Computed values

[r2SCAN+U] MgNiF5 (space group #14): field gradient Vzz (Mg) = 1.18 ×10²¹ V/m², field gradient's asymmetry (Mg) = 0.41, quadrupole coupling size (Mg) = 5.70 MHz, highest NQR line (Mg) = 1.66 MHz, field gradient Vzz (Ni) = -10.6 ×10²¹ V/m², field gradient's asymmetry (Ni) = 0.14
[r²SCAN] Sc5Hf2Zr4 (space group #12): field gradient Vzz (Hf) = 13.6 ×10²¹ V/m², field gradient's asymmetry (Hf) = 0.71, quadrupole coupling size (Hf) = 1110 MHz, highest NQR line (Hf) = 225 MHz